First-principles data

With r2SCAN, we obtain for rhombohedral H4PbNCl3 [R3] a formation energy per atom of -0.89 eV per atom.
Calculations on trigonal B2Al4P5As [P3m1] with PBEsol (remark: without LO-TO splitting) yield an ω_max(Γ) of 706 cm^-1.